DFT results

compound, system, theory, remark, result
bare (110) face of tungsten, "reaction CH3SO3* → CH3* + SO2* + O* at a full inhibitor layer of methanesulfonic acid (bound by MeSO3H → CH3SO3* + ½ H2; 6.1 per nm²), 1.48 nm² surface unit cell", transition-state theory on rev-vdW-DF2//r²SCAN+rVV10, "r2SCAN+rVV10 missed its lab check on layers' densities and losses; faster ways of decomposing weren't searched; other bonds change too; the product can fall back, so it assumes a further step that takes 1 s; the products may lie far above their lowest places; with estimated vibrations", "base-10 logarithm of the per-site net rate in s⁻¹ at 150 °C, assuming no competing reactions -9.2; base-10 logarithm of the per-site net rate in s⁻¹ at 250 °C, assuming no competing reactions -7.4; base-10 logarithm of the per-site net rate in s⁻¹ at 350 °C, assuming no competing reactions -6.1; base-10 logarithm of the per-site net rate in s⁻¹ at 450 °C, assuming no competing reactions -5.2"
"hydroxylated monoclinic HfO2(-111), with 2.3 terminal OH and 2.3 bridging OH per nm²", "HfCl4 adsorbed on a full inhibitor layer of butanethiol (bound by BuSH + OH* → C4H9S* + H2O; 3.8 per nm²), 1.31 nm² cell", transition-state theory on optB88-vdW//r²SCAN+rVV10, not checked against measurements; it binds more strongly between the inhibitors; rates may be too high at low temperature; with estimated vibrations, Arrhenius activation energy for molecular desorption (250 °C) 1.00 eV; log10 of the rate constant for non-dissociative desorption in s⁻¹ at 150 °C 6.5; log10 of the rate constant for non-dissociative desorption in s⁻¹ at 250 °C 8.8; log10 of the rate constant for non-dissociative desorption in s⁻¹ at 350 °C 10.4
amorphous MoO3 with 4.1 OH per nm² (a model of molybdenum's native oxide), "reaction Mo(MeCp)(CO)2(NO) → Mo(CO)2(NO)* + MeCp* (Mo(MeCp)(CO)2(NO) = dicarbonyl(methylcyclopentadienyl)(nitrosyl)molybdenum), 1.46 nm² cell", r²SCAN+rVV10, this method missed its lab check on barriers; a lower path may exist; a structure isn't fully relaxed; one patch of a glass that a learned potential made; the saddle may be that of another motion, activation barrier relative to the adsorbed state 2.23 eV; transition-state energy relative to the separated reactants 1.10 eV
bare (0001) face of ruthenium, "reaction [C12H28NSi]* + HfCl4 → Cl* + [C12H28NSi]HfCl3* at a full inhibitor layer of (dimethylamino)dimethyl(octyl)silane (bound by SiMe2(nOct)(NMe2) → SiC12H28N* + ½ H2; 1.9 per nm²), 1.57 nm² surface unit cell", r²SCAN+rVV10, an unconfirmed saddle, net Bader charge of the reacting Ru atom at the TS 0.04 e; net Bader charge of the reacting N atom at the TS -1.44 e; net Bader charge of the reacting Hf atom at the TS 2.38 e; net Bader charge of the reacting Cl atom at the TS -0.60 e
bare (100) face of TiN, "(ethylcyclopentadienyl)(pyrrolyl)ruthenium adsorbed on a full inhibitor layer of butanethiol (bound by BuSH → C4H9S* + ½ H2; 5.6 per nm²), 1.78 nm² surface unit cell", rev-vdW-DF2//r²SCAN+rVV10, not checked against measurements; its electronic state is in doubt; the reference layer relaxed to a lower form, energy change on adsorption of the intact molecule (negative if bound) -0.39 eV
non-crystalline SiO2 with 4.1 surface OH groups per square nanometer, "reaction O-H* + Y(MeCp)3 → O-Y(MeCp)2* + MeCpH (Y(MeCp)3 = tris(methylcyclopentadienyl)yttrium) at a full inhibitor layer of (dimethylamino)trimethylsilane (bound by SiMe3(NMe2) + H* → SiC3H9* + C2H7N; 2.8 per nm²), less one molecule per cell,, 1.45 nm² surface unit cell", r²SCAN+rVV10, not checked against measurements; one patch of a glass that a learned potential made; the slab has a lower form, "transition-state energy relative to the separated reactants -0.06 eV; activation barrier relative to the adsorbed state 0.87 eV; shift of the transition-state energy by the inhibitor, inhibited less uninhibited surface, each at its best site 0.81 eV; ΔE, separated reactants → adsorbed products -0.73 eV; energy of the separated products relative to the separated reactants -0.56 eV"
bare amorphous Al2O3 surface, "reaction Ru(dmbd)(CO)3 → RuC9H10O3* (in which its C bonds to the surface's O; Ru(dmbd)(CO)3 = tricarbonyl(2,3-dimethylbutadiene)ruthenium), 1.11 nm² supercell, gas pressure 10 Pa", transition-state theory on ωB97M-V//r²SCAN+rVV10, "r2SCAN+rVV10 missed its lab check on sticking probabilities; one patch of a glass that a learned potential made; the product can fall back, so it assumes a further step that takes 1 s", "base-10 logarithm of the per-site net rate in s⁻¹ at 150 °C, assuming no competing reactions -0.9; base-10 logarithm of the per-site net rate in s⁻¹ at 250 °C, assuming no competing reactions -3.8; base-10 logarithm of the per-site net rate in s⁻¹ at 350 °C, assuming no competing reactions -5.7; base-10 logarithm of the per-site net rate in s⁻¹ at 450 °C, assuming no competing reactions -7.1"
"Si0.5Ge0.5(100):OH,H with OH on Si and H on Ge in each dimer, alternating sides along the row", "MoF6 adsorbed, 1.22 nm² supercell, gas pressure 10 Pa", transition-state theory on HSE06-D3(BJ)//r²SCAN+rVV10, not checked against measurements; an electron probably moves on adsorption; its electronic state is in doubt; one random arrangement of the alloy, "log10(θ) at adsorption-desorption equilibrium for the intact molecule, 250 °C, reactions ignored -1.9"
bare (111) face of copper, "reaction Si2Cl6 → Si2Cl5* + Cl* at a full inhibitor layer of aniline (bound by aniline → C6H6N* + ½ H2; 5.4 per nm²), less one molecule per cell,, 1.48 nm² supercell, gas pressure 10 Pa", transition-state theory on rev-vdW-DF2//r²SCAN+rVV10, "not checked against measurements; an unconfirmed saddle; the inhibitors move aside, over an unknown barrier; with estimated vibrations", log10 of the forward rate constant from the adsorbed state (s⁻¹) at 400 °C -4.6
"bare TaN(100), cubic phase, distorted", "reaction Hf(NEtMe)4 → Hf(NEtMe)3* + NEtMe* (Hf(NEtMe)4 = tetrakis(ethylmethylamido)hafnium), 1.54 nm² surface unit cell", optB88-vdW//r²SCAN+rVV10, "r2SCAN+rVV10 missed its lab check on barriers; a structure isn't fully relaxed; an approximate top, which may be no true saddle; its electronic state is in doubt; the ideal slab's distortion is peculiar to this cell", activation barrier relative to the adsorbed state 0.49 eV; transition-state energy relative to the separated reactants -2.94 eV
"a-Si2N2O surface with 1.7 NH2 nm⁻², 3.4 OH nm⁻² and 3.4 NH nm⁻²", "reaction O-H* + Hf(MeCp)2Me(OMe) → O-Hf(MeCp)2Me* + MeOH (Hf(MeCp)2Me(OMe) = methoxo(methyl)bis(methylcyclopentadienyl)hafnium), 1.18 nm² supercell, gas pressure 10 Pa", transition-state theory on HSE06-D3(BJ)//r²SCAN+rVV10, r2SCAN+rVV10 missed its lab check on sticking probabilities; its edge-sharing tetrahedra may be unusually reactive; one patch of a glass that a learned potential made; the slab has a lower form, "base-10 logarithm of the per-site net rate in s⁻¹ at 150 °C, assuming no competing reactions 3.1; base-10 logarithm of the per-site net rate in s⁻¹ at 250 °C, assuming no competing reactions 1.9; base-10 logarithm of the per-site net rate in s⁻¹ at 350 °C, assuming no competing reactions 1.0; base-10 logarithm of the per-site net rate in s⁻¹ at 450 °C, assuming no competing reactions 0.3"
bare (110) face of molybdenum, "reaction Si(OH)(OtBu)3 → Si(OtBu)3* + OH* (Si(OH)(OtBu)3 = tris(tert-butoxy)(hydroxy)silane) at a full inhibitor layer of aniline (bound by aniline → C6H6N* + ½ H2; 2.6 per nm²), 1.54 nm² surface unit cell", r²SCAN+rVV10, "not checked against measurements; an unconfirmed saddle; the inhibitors move aside, over an unknown barrier", "transition-state energy relative to the separated reactants 2.33 eV; activation barrier relative to the adsorbed state 3.33 eV; shift of the transition-state energy by the inhibitor, inhibited less uninhibited surface, each at its best site 4.23 eV"
Si(100)-(2×1) with one Si–NH2 and one Si–H per dimer and all Si–NH2 sites along the same edge of the row, "tetrakis(dimethylamido)hafnium adsorbed on a full inhibitor layer of butanethiol (bound by BuSH + NH2* → C4H9S* + NH3; 3.4 per nm²), less one molecule per cell,, 1.18 nm² surface unit cell", transition-state theory on r²SCAN+rVV10, not checked against measurements; with estimated vibrations, Arrhenius activation energy for molecular desorption (250 °C) 0.74 eV; log10 of the pre-exponential factor for molecular desorption in s⁻¹ at 250 °C 19.1; log10 of the rate constant for non-dissociative desorption in s⁻¹ at 150 °C 10.3; log10 of the rate constant for non-dissociative desorption in s⁻¹ at 250 °C 12.0; log10 of the rate constant for non-dissociative desorption in s⁻¹ at 350 °C 13.1
bare (111) face of rhodium, "(dimethylamino)trimethylsilane adsorbed, 0.99 nm² surface unit cell", RPBE//r²SCAN+rVV10, not checked against measurements; its electronic state is in doubt; r2SCAN+rVV10's magnetism here may be an artefact, energy change on adsorption of the intact molecule (negative if bound) 0.64 eV